BeGa2SiN4 (Pc)
functional: DFT-r2SCAN
D_calc: 4.95 g/cm^3
formation energy with respect to competing phases: 17 meV/atom
atomization energy per atom: 5.17 eV atom⁻¹

niobium vanadium selenide NbV2Se2 (P-3)
functional: r2SCAN+rVV10
D_calc: 6.37 g/cm^3
formation energy with respect to competing phases: 519 meV/atom
atomization energy per atom: 4.74 eV atom⁻¹
density of states at the Fermi level: 0.47 per eV per atom

Mn2Al3Si2 (I4/mmm)
functional: DFT-r2SCAN
D_calc: 4.71 g/cm^3
formation energy with respect to competing phases: 103 meV/atom
atomization energy per atom: 3.97 eV atom⁻¹
density of states at the Fermi level: 0.32 per eV per atom

SnAs2O5 (P2/c)
functional: r2SCAN+rVV10
D_calc: 5.34 g/cm^3
atomization energy per atom: 4.41 eV atom⁻¹

hafnium molybdenum nitride Hf2Mo2N (P4/nmm)
functional: DFT-r2SCAN
D_calc: 12.37 g/cm^3
formation energy with respect to competing phases: 40 meV/atom
atomization energy per atom: 6.59 eV atom⁻¹
density of states at the Fermi level: 0.44 per eV per atom

Sb4S3 (R-3m)
functional: r2SCAN+rVV10
D_calc: 5.24 g/cm^3
formation energy with respect to competing phases: 76 meV/atom
atomization energy per atom: 3.07 eV atom⁻¹
density of states at the Fermi level: 0.03 per eV per atom

Cu6FeSbO8 (C2/m)
functional: r2SCAN+U
D_calc: 5.90 g/cm^3
formation energy with respect to competing phases: 74 meV/atom

potassium lanthanum vanadium oxide KLaV2O6 (C2)
functional: r2SCAN+U
D_calc: 5.45 g/cm^3
formation energy with respect to competing phases: 80 meV/atom

Zr-Cr-Bi compound Zr2Cr3Bi (P21/m)
functional: DFT-r2SCAN
D_calc: 7.95 g/cm^3
formation energy with respect to competing phases: 218 meV/atom
atomization energy per atom: 4.01 eV atom⁻¹
density of states at the Fermi level: 0.75 per eV per atom

Li2Mn3Al3B16 (P6/mmm)
functional: DFT-r2SCAN
D_calc: 3.61 g/cm^3
formation energy with respect to competing phases: 60 meV/atom
atomization energy per atom: 5.32 eV atom⁻¹
density of states at the Fermi level: 0.19 per eV per atom

Ba3RuP3 (P-1)
functional: DFT-r2SCAN
D_calc: 4.71 g/cm^3
formation energy with respect to competing phases: 64 meV/atom
atomization energy per atom: 4.36 eV atom⁻¹
density of states at the Fermi level: 0.29 per eV per atom

BiMoSbSe5 (P1)
functional: r2SCAN+rVV10
D_calc: 6.13 g/cm^3
formation energy with respect to competing phases: 54 meV/atom
atomization energy per atom: 3.56 eV atom⁻¹

Co2SiO4 (Fd-3m)
functional: r2SCAN+U
D_calc: 5.15 g/cm^3
formation energy with respect to competing phases: 25 meV/atom
expt.: density 5.17 g/cm³ (spinel)

CPN3 (P63/mmc)
functional: r2SCAN+rVV10
D_calc: 2.21 g/cm^3
formation energy with respect to competing phases: 111 meV/atom
atomization energy per atom: 5.28 eV atom⁻¹

magnesium zinc selenide MgZn2Se3 (Cc)
functional: DFT-r2SCAN
D_calc: 4.54 g/cm^3
formation energy with respect to competing phases: 13 meV/atom
atomization energy per atom: 3.09 eV atom⁻¹

BaSrGa2Se5 (P-1)
functional: DFT-r2SCAN
D_calc: 4.65 g/cm^3
formation energy with respect to competing phases: 77 meV/atom
atomization energy per atom: 3.91 eV atom⁻¹